When a Mg_Li center in LiO₈ (P1̄) (1 in 4) is calculated with rVV10 (remark: doubtful: a missing or small moment may come from starting with too little spin, or none), the electronic DOS in a window of about ±0.4 eV centered on the Fermi energy is 0.348 states/eV per atom. When a Si_Ga center in Pt₂AgGa (P4/mmm) (1 in 8) is calculated with DFT-PBEsol, the electronic DOS in a window of about ±0.4 eV centered on the Fermi energy is 0.256 states/eV per atom. When a Ca_Mg center in Mg₂AuIn (P4/mmm) (1 in 16) is calculated with DFT-HSE06, the electronic DOS in a window of about ±0.4 eV centered on the Fermi energy is 0.313 states/eV per atom. We ran DFT-HSE06 on a Cu_Mg center in MgZrRuRh (P4mm) (1 in 8) and found that its electronic DOS in a window of about ±0.4 eV centered on the Fermi energy is 0.350 states/eV per atom. When Ir₄Al₃Sn₃ (P2/m) is calculated with DFT (LDA), the electronic DOS in a window of about ±0.4 eV centered on the Fermi energy is 0.317 states/eV per atom. When Sc₃RhIn₃Sn₂ (P31m) is calculated with DFT-HSE06, the electronic DOS in a window of about ±0.4 eV centered on the Fermi energy is 0.335 states/eV per atom. We ran SG4 on Hf₄NbC₄N (R3̄m) and found that its electronic DOS in a window of about ±0.4 eV centered on the Fermi energy is 0.228 states/eV per atom. We ran v2-sregTM on a Sn_Mg center in ordered MgIn₄.₅Ga₀.₅ (P4/mmm) (1 in 4) and found that its electronic DOS in a window of about ±0.4 eV centered on the Fermi energy is 0.434 states/eV per atom. When a neutral Cu vacancy (next to 8 Au and 4 Cu) in Au4Cu3In (C2/m) (32-atom cell) is calculated with AM05, the electronic DOS in a window of about ±0.4 eV centered on the Fermi energy is 0.316 states/eV per atom. We ran DFT-r2SCAN on a V_Ba (q = 0) center in BaRhCu₂ (R3m) (32-atom cell) (remark: doubtful: the average over energy may be far from the value at the Fermi level itself, and can even change the other way) and found that its electronic DOS in a window of about ±0.4 eV centered on the Fermi energy is 0.520 states/eV per atom. When Fe₇InN₂ (Fm3̄m) is calculated with DFT-PBEsol, the electronic DOS in a window of about ±0.4 eV centered on the Fermi energy is 1.170 states/eV per atom, the spin polarization near EF is -23.15 % and the highest spin magnetic moment among all atomic sites is 3.015 μ_B. When Y2Nb3C4 (C2/m) is calculated with DFT-r2SCAN, the electronic DOS in a window of about ±0.4 eV centered on the Fermi energy is 0.317 states/eV per atom. We ran DFT-PBEsol on A15 V₃Pt (Pm3̄n) and found that its electronic DOS in a window of about ±0.4 eV centered on the Fermi energy is 1.226 states/eV per atom. We ran DFT-r2SCAN on a neutral Ta-on-Mo antisite in Ta2Mo (P-3m1) (36-atom cell) and found that its electronic DOS in a window of about ±0.4 eV centered on the Fermi energy is 0.959 states/eV per atom. When a Ge_Si center (site 3 of 3) in Ti₃MoSi₄ (Cmc2₁) (12.5% Ge) is calculated with DFT-HSE06, the electronic DOS in a window of about ±0.4 eV centered on the Fermi energy is 0.442 states/eV per atom. When a Ga_Ge center (4-fold site) in Sr₂MgRh₄Ge₃ (C222) (1 in 9) is calculated with DFT-r2SCAN, the electronic DOS in a window of about ±0.4 eV centered on the Fermi energy is 0.388 states/eV per atom. We ran DFT-PBEsol on a Fe_Ru center in Ca₂La₂Ru (P2/m) (1 in 6) and found that its electronic DOS in a window of about ±0.4 eV centered on the Fermi energy is 0.978 states/eV per atom. When BaHfP₂ (C2/m) is calculated with rev-vdW-DF2, the electronic DOS in a window of about ±0.4 eV centered on the Fermi energy is 0.204 states/eV per atom. We ran rev-vdW-DF2 on a Cᵢ (q = 0) center in Hf₂Ta₂C₃ (P1̄) (35-atom cell) and found that its electronic DOS in a window of about ±0.4 eV centered on the Fermi energy is 0.270 states/eV per atom. We ran DFT (LDA) on ordered PtS₀.₅Se₀.₇₅Te₀.₇₅ (Pm) and found that its electronic DOS in a window of about ±0.4 eV centered on the Fermi energy is 0.311 states/eV per atom. When an Al_C (q = 0) center (next to 6 Ti) in Ti₃WAl₂C₂ (P3m1) (32-atom cell) is calculated with DFT (LDA), the electronic DOS in a window of about ±0.4 eV centered on the Fermi energy is 0.473 states/eV per atom. We ran DFT-PBEsol on Ca₂MgZn₄Ge₃ (P4̄m2) and found that its electronic DOS in a window of about ±0.4 eV centered on the Fermi energy is 0.213 states/eV per atom. When ordered CaHf₀.₅Zr₀.₅Sb₂ (P2/m) is calculated with MS-PBEl, the electronic DOS in a window of about ±0.4 eV centered on the Fermi energy is 0.253 states/eV per atom. We ran DFT-r2SCAN on Sc3ZnO (Pm-3m) and found that its electronic DOS in a window of about ±0.4 eV centered on the Fermi energy is 0.437 states/eV per atom. We ran DFT-HSE06 on Mo3Ni (Pm-3n) and found that its electronic DOS in a window of about ±0.4 eV centered on the Fermi energy is 0.772 states/eV per atom. We ran r²SCAN+rVV10+SOC on a V_La (q = 0) center in LaRhAsO (P4/nmm) (32-atom cell) and found that its electronic DOS in a window of about ±0.4 eV centered on the Fermi energy is 0.359 states/eV per atom. We ran HISS on LaPt₂Zn₃ (P6/mmm) and found that its electronic DOS in a window of about ±0.4 eV centered on the Fermi energy is 0.346 states/eV per atom. When In₄N₂AsSb (Pmm2) is calculated with DFT-PBEsol, the electronic DOS in a window of about ±0.4 eV centered on the Fermi energy is 0.271 states/eV per atom. When Ca2Pd5PtAl4 (Cmmm) is calculated with TPSS (remark: doubtful), the electronic DOS in a window of about ±0.4 eV centered on the Fermi energy is 0.281 states/eV per atom. We ran TM on a Pb_Nb center (site 2 of 2) in monoclinic Nb₆C₅ (1 in 18) and found that its electronic DOS in a window of about ±0.4 eV centered on the Fermi energy is 0.361 states/eV per atom. When a v_S (q = 0) center (site 4 of 4) in WMo₂VS₈ (P6̄m2) (36-atom cell) is calculated with r²SCAN+rVV10, the electronic DOS in a window of about ±0.4 eV centered on the Fermi energy is 0.137 states/eV per atom, the spin polarization near EF is -8.48 %, the total magnetic moment per cell is 1.155 μ_B and the highest spin magnetic moment among all atomic sites is 0.333 μ_B. When Mg₂PdAu₃Zn₁₀ (Cm) is calculated with DFT-HSE06, the electronic DOS in a window of about ±0.4 eV centered on the Fermi energy is 0.254 states/eV per atom.